Simulation summary

m-HfO₂(001)/a-SiO₂ heterostructure, O atom (bonded to 2 Si at 1.63 Å with an angle of 135°; 4.0 Å from the defect's centre; 4.5 Å into the amorphous SiO2 from the other interface) at interstitial H (charge +1; 6.7 Å into the amorphous SiO2 from the interface) in a stack by r²SCAN ΔSCF on HSE06 geometries (remark: atoms' shifts narrowly missed their lab check; one small model of the interface; includes this model's interface dipole) → O 1s core-level shift relative to the mean binding energy inside the defect-free monoclinic HfO₂ 2.77 eV
In-Ga-Zn oxide (amorphous, 3:1:2 metal atomic ratio), O atom (neighbours Ga at 1.89 Å (which has 4 O), In at 2.10 Å (5 O), In at 2.18 Å (6 O), In at 2.33 Å (5 O); 2.7 Å from the defect) at interstitial H (charge -1; as H on metal; nearest metals In at 1.9 Å, In at 2.0 Å, Zn at 2.3 Å, Zn at 2.8 Å and In at 3.2 Å) by r²SCAN ΔSCF (remark: not checked against measurements; a learned potential made the glass; usually not the lowest form at this charge; without the cell's charged background, about 0.2 eV higher per unit of positive charge) → O 1s core-level binding energy shift relative to the O average in the defect-free film 0.21 eV
In-Ga-Zn oxide (amorphous, 3:1:1 metal atomic ratio), O atom (neighbours Ga at 1.89 Å (which has 4 O), Ga at 1.89 Å (4 O), In at 2.21 Å (5 O); 2.49 Å from the defect) at interstitial H (charge -1; as H on metal; nearest metals In at 1.7 Å, Ga at 2.4 Å, Ga at 2.9 Å, In at 2.9 Å and In at 3.2 Å) by LAK ΔSCF on r²SCAN geometries (remark: not checked against measurements; a learned potential made the glass; usually not the lowest form at this charge; without the cell's charged background, about 0.2 eV higher per unit of positive charge) → O 1s core-level binding energy shift relative to the O average in the defect-free film 0.25 eV
a-In-Ga-O (cation ratio In:Ga = 1:5), O atom (neighbours Ga at 1.87 Å (which has 5 O), Ga at 1.94 Å (5 O), In at 2.08 Å (5 O)), defect-free, quenched sample 6 by LAK ΔSCF on r²SCAN geometries (remark: not checked against measurements; a learned potential made the glass) → O 1s core-level binding energy shift relative to the O average in the defect-free film -0.54 eV
orthorhombic Hf0.5Zr0.5O2 between TiN(111) electrodes with 5.6 more O per nm², O atom (bonded to 3 Ti at 1.99 to 2.36 Å and 1 Hf at 2.10 Å; 2.2 Å from the defect's centre; 1.2 Å outside the electrode's outer plane that the polarization points towards) at interstitial F (2.4 Å into the orthorhombic Hf0.5Zr0.5O2 from the electrode's outer plane that the polarization points towards) in a stack by PBEsol ΔSCF on r²SCAN geometries (remark: atoms' shifts narrowly missed their lab check; one small model of the interface; the oxide has a head-to-head domain wall; the shift's zero is unsure by a few tenths of an eV) → O 1s CLS referenced to the mean line 3 to 5.5 Å from the electrode in the orthorhombic Hf₀.₅Zr₀.₅O₂ without the defect -0.51 eV, initial-state part of the O 1s shift (relative to the mean line 3 to 5.5 Å from the metal in the orthorhombic Hf0.5Zr0.5O2 without the defect) -0.03 eV, final-state (screening) part of the O 1s shift (relative to the mean line 3 to 5.5 Å from the metal in the orthorhombic Hf0.5Zr0.5O2 without the defect) -0.48 eV
silicon (111) surface with one OH bonded to every outermost atom, O atom (in Cl2MoO2; bonded to Mo; accepting an H bond from O) of reacted MoO2Cl2 (split into Cl2MoO (on O) and O (on Si)), coverage 0.87 per nm² by HSE06 ΔSCF on r²SCAN+rVV10 geometries (remark: not checked against measurements; an idealized termination; other products may be lower; less sure, as electrons probably drifted into a level that the hole pulls down) → chemical shift ΔEb of the oxygen 1s binding energy relative to oxygen bonded to molybdenum in MoO₂Cl₂ vapour -3.31 eV
a-In-Zn-O (cation ratio In:Zn = 1:1), O atom (neighbours Zn at 1.91 Å (which has 4 O), Zn at 1.91 Å (4 O), In at 2.11 Å (5 O); 3.05 Å from the defect) at interstitial H (charge -1; as H on metal; nearest metals Zn at 1.6 Å, Zn at 1.7 Å, In at 3.3 Å, Zn at 3.5 Å and In at 3.6 Å) by HSE06 ΔSCF on r²SCAN geometries (remark: not checked against measurements; a learned potential made the glass; usually not the lowest form at this charge; without the cell's charged background, about 0.2 eV higher per unit of positive charge) → O 1s core-level binding energy shift relative to the O average in the defect-free film -0.34 eV
bare Cu(111), O atom (bonded to N, and to Cu of the surface) of intact adsorbed Co(CO)3(NO), coverage 1.14 per nm² by RPBE ΔSCF on r²SCAN+rVV10 geometries (remark: not checked against measurements) → BE(O 1s) + Φ(adsorbate-free surface) − BE(O 1s, O bonded to N in Co(CO)₃(NO) gas) -5.13 eV
In-Ga-Zn oxide (amorphous, 1:1:2 metal atomic ratio), O atom (neighbours Ga at 1.79 Å (which has 4 O), Zn at 1.97 Å (4 O), In at 2.06 Å (5 O); 2.7 Å from the defect) at an O vacancy (charge +2; the missing O was bonded to 2 Ga and 1 Zn; nearest metals Zn at 2.6 Å, Ga at 2.9 Å, Ga at 3.0 Å, Zn at 3.1 Å and Zn at 3.2 Å) by LAK ΔSCF on r²SCAN geometries (remark: not checked against measurements; a learned potential made the glass; includes a lasting rearrangement of the glass; without the cell's charged background, about 0.2 eV higher per unit of positive charge) → O 1s core-level binding energy shift relative to the O average in the defect-free film 0.90 eV
amorphous In-Zn oxide (In:Zn = 1:3), O atom (neighbours Zn at 1.98 Å (which has 4 O), Zn at 2.02 Å (4 O), In at 2.17 Å (5 O), In at 2.37 Å (6 O)), defect-free, quenched sample 6 by r²SCAN ΔSCF (remark: not checked against measurements; a learned potential made the glass) → O 1s core-level binding energy shift relative to the O average in the defect-free film 0.31 eV
nitrided 4H-SiC(11-20)/SiO₂ stack, O atom (bonded to 1 C at 1.41 Å and 1 Si at 1.64 Å with an angle of 133°; bonded to the added C; 0.3 Å into the amorphous SiO2 from the interface) at C on Si's site (charge 0; 0.9 Å into the 4H-SiC from the interface) in a stack by PBEsol ΔSCF on HSE06 geometries (remark: atoms' shifts narrowly missed their lab check; one small model of the interface) → O 1s binding energy shift relative to the average inside the defect-free amorphous SiO₂ -0.34 eV, initial-state component of the O 1s binding-energy shift, referenced to the average peak position inside the pristine a-SiO₂ 0.40 eV, ΔBE(O 1s), final-state component, w.r.t. avg. BE inside defect-free a-SiO₂ -0.74 eV
Hf₀.₅Zr₀.₅O₂/SiO₂/(001) Si heterostructure, O atom (bonded to 1 Si at 1.59 Å and 1 Zr at 1.98 Å with an angle of 170°; 2.4 Å from the defect's centre; 0.1 Å into the amorphous SiO2 from the SiO2/Hf0.5Zr0.5O2 interface nearest the channel's lower face) at interstitial H (charge -1; 1.6 Å into the amorphous Hf0.5Zr0.5O2 from the SiO2/Hf0.5Zr0.5O2 interface nearest the channel's lower face) in a stack by HSE06 ΔSCF (remark: atoms' shifts narrowly missed their lab check; one small model of the interface; includes a wider rearrangement of the stack) → O 1s core-electron binding energy (CEBE) minus its mean inside the amorphous SiO₂ on the channel's top face without the defect -1.39 eV
rutile TiO2 in P42/mnm, Ga on Ti's site next to Ga on Ti's site, charge -2, atom: O with 1 Ti at 1.85 Å and 2 Ga at 1.95 Å, 2.0 Å from the defect by PBEsol ΔSCF on r²SCAN geometries (remark: such values missed their lab check) → O 1s binding energy shift with respect to the pristine bulk 0.07 eV
Si(001) with an overlayer of Si₄O₅N₂, O atom (bonded to 2 Si at 1.62 to 1.64 Å with an angle of 136°; 2.7 Å from the defect's centre; 0.1 Å into the Si from the interface) at interstitial O (charge 0; 0.5 Å into the Si from the interface) in a stack by r²SCAN ΔSCF on HSE06 geometries (remark: atoms' shifts narrowly missed their lab check; one small model of the interface; includes this model's interface dipole) → O 1s binding energy shift relative to the average inside the defect-free amorphous Si₄O₅N₂ -0.85 eV
a-HfO₂/a-InGa₃Zn₂O₈ stack, O atom (bonded to 1 H at 0.97 Å and 1 Ga at 1.88 Å with an angle of 107°; bonded to the added H; 6.2 Å into the amorphous InGa3Zn2O8 from the interface) at an O vacancy with added 2 H (charge +4; 6.2 Å into the amorphous InGa3Zn2O8 from the interface) in a stack by r²SCAN ΔSCF on HSE06 geometries (remark: atoms' shifts narrowly missed their lab check; one small model of the interface; includes a wider rearrangement of the stack; atoms move off their sites; the passivant doesn't stay bonded at the defect) → O 1s CLS vs. the same atom with the defect absent 1.48 eV
a-HfO₂/a-InGaZn₄O₇ stack, O atom (bonded to 1 H at 0.98 Å, 2 Zn at 1.96 to 2.05 Å and 1 Hf at 2.31 Å; bonded to the added H; 0.8 Å into the amorphous InGaZn4O7 from the interface) at an O vacancy with added 2 H (charge +4; 0.5 Å into the amorphous InGaZn4O7 from the interface) in a stack by PBEsol ΔSCF on HSE06 geometries (remark: atoms' shifts narrowly missed their lab check; one small model of the interface; includes a wider rearrangement of the stack; an unsure alignment; atoms move off their sites; the passivant doesn't stay bonded at the defect; the defect has rebonded away from its first site) → O 1s binding energy shift relative to the average inside the defect-free amorphous InGaZn₄O₇ 1.98 eV, initial-state component of the O 1s binding-energy shift, referenced to the average peak position inside the pristine a-InGaZn₄O₇ 1.21 eV, ΔBE(O 1s), final-state component, w.r.t. avg. BE inside defect-free a-InGaZn₄O₇ 0.77 eV
amorphous In-Ga-Zn oxide (In:Ga:Zn = 1:2:1), O atom (neighbours Ga at 1.85 Å (which has 4 O), Ga at 1.86 Å (5 O), Zn at 2.08 Å (4 O); 3.37 Å from the defect) at an O vacancy with one H 3.9 Å away (charge -1; as H on metal; the missing O was bonded to 1 In and 2 Ga; the metals nearest to the vacant site are In at 1.4 Å, Ga at 1.7 Å, Zn at 2.2 Å, Ga at 2.8 Å and Zn at 3.6 Å) by HSE06 ΔSCF on r²SCAN geometries (remark: not checked against measurements; a learned potential made the glass; metals trap two of the electrons, and in HSE06 such forms are almost never as stable as charge +1; without the cell's charged background, about 0.2 eV higher per unit of positive charge) → O 1s core-level binding energy shift relative to the O average in the defect-free film -0.08 eV
pristine cobalt (0001) substrate, O atom (bonded to 3 Co of the surface; one of 2 alike) of the adsorbed product of the step O2 → O* + O* (O2 dissociates at its O-O bond), coverage 1.19 per nm² by r²SCAN ΔSCF on r²SCAN+rVV10 geometries (remark: not checked against measurements; the product may have lower forms) → shift in O 1s core ionisation energy (binding energy plus adsorbate-free surface work function) relative to oxygen attached to 2 H in H₂O gas -5.80 eV, oxygen 1s chemical shift (initial-state part, relative to oxygen bonded to 2 H in H₂O vapour, after adding the work function of the surface without adsorbates) 0.61 eV, final-state (FS) term of the O 1s CLS (ref. O bound to 2 H in H₂O gas, adsorbate-free surface WF added) -6.41 eV
amorphous InGaZnO4 of low density (4.75 g/cm³), O atom (of those within 4 Å) whose 1s level changes most at an O vacancy (charge +2) by HSE06 ΔSCF on r²SCAN geometries (remark: not checked against measurements; a learned potential made the glass; without the cell's charged background, about 0.2 eV higher per unit of positive charge; some sites aren't minima in HSE06; some sites include a lasting rearrangement of the glass) → O 1s core-level binding energy shift relative to the O average in the defect-free film, averaged over the 6 sites bonded to 1 In and 2 Ga 0.78 eV
TiN(001)/a-SiO₂/TiN(001) stack with 1.7 extra O atoms per nm², O atom (bonded to 1 Si at 1.61 Å and 1 Ti at 1.96 Å with an angle of 130°; 2.4 Å from the defect's centre; 2.0 Å into the amorphous SiO2 from the electrode's outer plane) at an O vacancy (2.0 Å into the amorphous SiO2 from the electrode's outer plane) in a stack by PBEsol ΔSCF on r²SCAN geometries (remark: atoms' shifts narrowly missed their lab check; one small model of the interface; the shift's zero is unsure by a few tenths of an eV) → O 1s CLS vs. the mean BE 3–5.5 Å from the metal in defect-free a-SiO₂ -2.07 eV, O 1s core-level shift in the initial-state approximation, referenced to the average over sites 3–5.5 Å from the metal in defect-free a-SiO₂ -0.60 eV, final-state binding-energy shift ΔE_final of O 1s w.r.t. the site average in pristine a-SiO₂ at a distance of 3 to 5.5 Å from the metal -1.47 eV
amorphous In-Ga-Zn oxide (In:Ga:Zn = 2:3:1), O atom (neighbours Ga at 1.85 Å (which has 4 O), Zn at 2.02 Å (4 O), Ga at 2.15 Å (6 O), In at 2.17 Å (5 O); 3.77 Å from the defect) at an O vacancy (charge +2; the missing O was bonded to 1 In, 2 Ga and 1 Zn; nearest metals In at 2.0 Å, Ga at 2.0 Å, Zn at 2.2 Å, Ga at 2.4 Å and Ga at 3.4 Å) by r²SCAN ΔSCF (remark: not checked against measurements; a learned potential made the glass; includes a lasting rearrangement of the glass; without the cell's charged background, about 0.2 eV higher per unit of positive charge) → O 1s core-level binding energy shift relative to the O average in the defect-free film 0.25 eV
a-Ga-Zn-O (cation ratio Ga:Zn = 1:1), O atom (neighbours Ga at 1.93 Å (which has 4 O), Zn at 1.94 Å (4 O), Ga at 2.00 Å (3 O), Zn at 2.07 Å (4 O); 1.7 Å from the defect) at an O vacancy (charge 0; the missing O was bonded to 2 Ga and 1 Zn; nearest metals Ga at 1.4 Å, Zn at 1.8 Å, Ga at 2.0 Å, Zn at 3.1 Å and Zn at 3.2 Å) by HSE06 ΔSCF on r²SCAN geometries (remark: not checked against measurements; a learned potential made the glass) → O 1s core-level binding energy shift relative to the O average in the defect-free film 0.25 eV
α-cristobalite SiO₂(101) surface with 4.9 single silanol groups per nm², O atom (in C8H24N4O3Ta; bonded to H and O) of the adsorbed product of the step O-Ta(NMe2)4* + O3 → O-Ta(NMe2)3(NMeCH2-OOOH)* (earlier: Ta(NMe2)5 binds at O-H and loses NMe2 as HNMe2), coverage 0.61 per nm² by HSE06 ΔSCF on r²SCAN+rVV10 geometries (remark: not checked against measurements; the product may have lower forms; less sure, as electrons probably drifted into a level that the hole pulls down) → O 1s BE shift (reference: O attached to O in O₃ vapor) -2.13 eV
In-Ga-Zn oxide (amorphous, 1:1:4 metal atomic ratio), O atom (neighbours Ga at 1.85 Å (which has 4 O), Zn at 1.97 Å (3 O), In at 2.10 Å (5 O); 2.73 Å from the defect) at an O vacancy holding one H (charge +1; as H on metal; the missing O was bonded to 1 In and 2 Zn; nearest metals Zn at 1.7 Å, Zn at 1.7 Å, Zn at 2.8 Å, In at 3.0 Å and In at 3.3 Å) by HSE06 ΔSCF on r²SCAN geometries (remark: not checked against measurements; a learned potential made the glass; includes a lasting rearrangement of the glass; without the cell's charged background, about 0.2 eV higher per unit of positive charge) → O 1s core-level binding energy shift relative to the O average in the defect-free film -0.49 eV
In-Ga-Zn oxide (amorphous, 3:2:1 metal atomic ratio), O atom (neighbours Ga at 1.85 Å (which has 4 O), In at 2.19 Å (6 O), In at 2.22 Å (4 O); 3.24 Å from the defect) at an O vacancy (charge 0; the missing O was bonded to 3 In and 1 Zn; nearest metals In at 1.9 Å, Zn at 1.9 Å, In at 2.1 Å, In at 3.2 Å and Zn at 3.5 Å) by LAK ΔSCF on r²SCAN geometries (remark: not checked against measurements; a learned potential made the glass; it may ionize in a larger cell) → O 1s core-level binding energy shift relative to the O average in the defect-free film -0.65 eV
model structure 2 for the SiO₂-on-Si(001) system, O atom (bonded to 2 Si at 1.61 Å with an angle of 128°; 2.3 Å from the defect's centre; 0.1 Å into the amorphous SiO2 from the interface) at a regular Si-Si bond with added Cl (charge 0; spin moment 1 μB; 1.0 Å into the Si from the interface) in a stack by PBEsol ΔSCF on HSE06 geometries (remark: atoms' shifts narrowly missed their lab check; one small model of the interface; the mean of any spin-split line; the named bond stays whole, and another breaks) → O 1s binding energy shift relative to the average inside the defect-free amorphous SiO₂ -0.69 eV
Si(001) with an overlayer of Si₂N₂O, O atom (bonded to 2 Si at 1.58 to 1.61 Å with an angle of 147°; 3.0 Å from the defect's centre; 2.6 Å into the amorphous Si2N2O from the interface) at a Si dangling bond (backed by two N and one O) with added F (charge 0; 3.2 Å into the amorphous Si2N2O from the interface) in a stack by HSE06 ΔSCF (remark: atoms' shifts narrowly missed their lab check; one small model of the interface) → O 1s binding energy shift relative to the average inside the defect-free amorphous Si₂N₂O -0.16 eV
a-ZrO₂/a-Al₂O₃ stack, O atom (bonded to 3 Zr at 2.01 to 2.17 Å; 2.4 Å from the defect's centre; 1.5 Å into the amorphous ZrO2 from the interface) at an O vacancy (charge -1; spin moment 1 μB; 0.1 Å into the amorphous Al2O3 from the interface) in a stack by HSE06 ΔSCF (remark: atoms' shifts narrowly missed their lab check; one small model of the interface; the mean of any spin-split line) → O 1s CLS vs. the same atom with the defect absent -0.06 eV
sandwich of non-crystalline Al₂O₃ between tungsten (110) slabs enriched in oxygen by 6.2 atoms per nm², O atom (bonded to 3 Al at 1.78 to 1.92 Å; 2.5 Å from the defect's centre; 3.7 Å into the amorphous Al2O3 from the electrode's outer plane) at an O vacancy (1.4 Å outside the electrode's outer plane) in a stack by r²SCAN ΔSCF (remark: atoms' shifts narrowly missed their lab check; one small model of the interface; the stack has a lower, rebuilt form) → O 1s CLS vs. the same atom with the defect absent -0.21 eV
o-Hf₀.₅Zr₀.₅O₂(100) on a-SiO₂, O atom (bonded to 1 Si at 1.64 Å, 1 Hf at 2.16 Å and 1 Zr at 2.20 Å; 3.1 Å from the defect's centre; 0.1 Å into the orthorhombic Hf0.5Zr0.5O2 from the interface) at an O vacancy with added 2 H (charge +2; at the interface) in a stack by PBEsol ΔSCF on HSE06 geometries (remark: atoms' shifts narrowly missed their lab check; one small model of the interface; the alloy is an ordered stand-in) → O 1s CLS vs. the same atom with the defect absent 0.65 eV, O 1s core-level shift in the initial-state approximation, with respect to the same atom in the absence of the defect 0.72 eV, final-state term of ΔEB(O 1s) relative to the same atom in the defect-free model -0.07 eV
amorphous Ta₂O₅ bearing 4.7 OH groups per square nanometer, O atom (in C8H20N2OTa; bonded to H and Ta) of the adsorbed product of the step O-Ta(NtBu)(NEt2)2* + H2O → O-Ta(NtBu)(NEt2)(OH)* + HNEt2 (earlier: Ta(NtBu)(NEt2)3 binds at O-H and loses NEt2 as HNEt2), coverage 0.79 per nm² by HSE06 ΔSCF on r²SCAN+rVV10 geometries (remark: not checked against measurements; one small patch, and a learned potential made the glass; the surface is metastable, as it has a lower form; the product may have lower forms) → O 1s chemical shift referenced to the oxygen atom bonded to 2 H in the free H₂O molecule -2.94 eV
hydroxylated wz-ZnO(0001) (5.6 μ-OH nm⁻²), O atom (bonded to O and 2 Zn of the surface) of adsorbed atomic O, coverage 0.92 per nm² by HSE06 ΔSCF on r²SCAN+rVV10 geometries (remark: not checked against measurements; the slab has an unscreened polarization field; a bond of the surface opens; less sure, as electrons probably drifted into a level that the hole pulls down) → O 1s chemical shift referenced to the oxygen atom bonded to 2 H in the free H₂O molecule -5.07 eV